First-principles data

Q: What does r2SCAN+rVV10 give for XeF2 adsorbed on Cl-terminated Si(111), with one Cl on each top Si atom (coverage 0.87 per nm², intact) (remark: at best metastable, as a reacted form is lower in r2SCAN+rVV10)?
A: The net Bader charge on the adsorbate is -0.01 e and the vacuum level shift on adsorption is 0.02 eV.

Task: estimate the r2SCAN+rVV10 result for aniline adsorbed on fluorinated hexagonal La2O3(0001), with 15.0 F per nm² (coverage 0.83 per nm², intact) (remark: one of several forms of this termination; the surface is metastable, as it has a lower form).
Answer: net Bader charge on the adsorbate 0.11 e and vacuum level shift on adsorption -0.64 eV

Q: What does rev-vdW-DF2 give for TaF5* on Al3Ta(110) (Al-terminated) with 17.9 Ta per nm² pre-adsorbed (1.4 nm² cell) (remark: an adsorbed state may be short-lived; it may split as it lands)?
A: The net Bader charge on the adsorbate is -2.06 e, the work function change on adsorption is 0.11 eV and the highest harmonic wavenumber of the adsorbate is 431 cm-1.

Q: What does r2SCAN+rVV10 give for SiH2(NEt2)2 adsorbed on α-cristobalite SiO2(101) with 4.9 F per nm² (coverage 0.61 per nm², intact)?
A: The net Bader charge on the adsorbate is 0.05 e and the vacuum level shift on adsorption is -0.33 eV.